Calculated properties

Crystal; System; Theory; Remark; Interlayer binding energy Eb per interface [meV/Å²]; Electrostatic potential step Δφ across the slab (vacuum above minus below) [mV]; 2D polarization Pz (+z upward, normal to the layers) [pC/m]
4L-WSe2 in the AbA/CaC/BcB/CbC configuration; stacking listed bottom to top, anions in uppercase; r2SCAN+rVV10; not checked against measurements; 22.03; 97.4; 0.862
5-layer stack of WS2 in AbA BcB AbA BaB CbC stacking; stacking listed bottom to top, anions in uppercase; r2SCAN+rVV10; not checked against measurements; 22.42; 55.1; 0.488
4L MoS2 (AbA/CaC/AbA/BaB); stacking listed bottom to top, anions in uppercase; r2SCAN+rVV10; not checked against measurements; 22.12; -0.7; -0.006
5-layer stack of BN in Ab Ba Ac Ba Ab stacking; stacking listed bottom to top, anions in uppercase; r2SCAN+rVV10; not checked against measurements; 21.45; 0.0; 0.000